crystal, system, theory, remark, result
"GaP (110) surface, no adsorbates", "etch step CH2F2(g) → CH2F (on 1 P) + F (on 1 Ga) (CH2F2 breaking its C-F bond), 1.25 nm² surface cell", RPBE//r2SCAN+rVV10, not checked against measurements, "E(TS) − E(adsorbed state) 1.07 eV; transition state energy with respect to the separated reactants 1.18 eV; energy barrier for the back reaction 1.85 eV; effective barrier, defined as the largest rise from any state to a later state 1.18 eV"
α-cristobalite SiO2(101) with 4.9 single silanols per nm², "etch step (*O)3Si(OH) + HF(g) + NH3(g) → (*O)3SiF + H2O(g) + NH3(g) (HF replacing OH, with NH3 as the proton's relay), 1.63 nm² cell", RPBE//r2SCAN+rVV10, r2SCAN+rVV10 missed its lab check on barriers; a higher saddle may lie on the way; other bonds change too; the saddle covers only a later part of the step, E(TS) − E(adsorbed state) 1.19 eV; overall barrier including desorption (largest rise from any state to a later one) 1.19 eV
β-Si3N4(0001) terminated with 6.0 NH2 and 6.0 NH groups per nm², "reaction N-H* + B(NMe2)3 → N-B(NMe2)2* + HNMe2 (first ligand exchange), 1.50 nm² supercell", RPBE//r2SCAN+rVV10, r2SCAN+rVV10 missed its lab check on barriers, E_act (adsorbed reactants → TS) 2.66 eV; TS energy relative to isolated reactants 3.13 eV; transition-state energy relative to the adsorbed products 2.24 eV; overall energy barrier including desorption (largest rise from any state to a subsequent one) 3.13 eV
"2×1-reconstructed Ge(001), otherwise H-terminated", "reaction GeH3SiH3(g) → GeH2SiH3* + H* (dissociative adsorption) at the two atoms of one dimer (bare Ge and bare Ge), 2.56 nm² surface cell", HSE06-D3(BJ)//r2SCAN+rVV10 with a ωB97M-V cluster correction, r2SCAN+rVV10 missed its lab check on barriers, barrier height referenced to the adsorbed state 0.76 eV; ETS relative to separated reactants 0.10 eV; activation energy for the back reaction 2.26 eV; energetic span of the reaction path (largest rise from any state to a later one) 0.76 eV